## B₆PAs₃Sb₂ (space group No. 156)
GGA-PBEsol results
remark: doubtful
average high-frequency dielectric constant: 10.24
average lattice thermal conductivity at room temperature: 226.7 W/mK
in-plane (⊥ c) lattice thermal conductivity at room temperature: 303.1 W/mK
c-axis phonon thermal conductivity κph at room temperature: 73.82 W/mK
Tr(κL)/3 at room temperature with zero isotopic mass variance: 265.4 W/mK
static refractive index n(0) averaged over directions: 3.200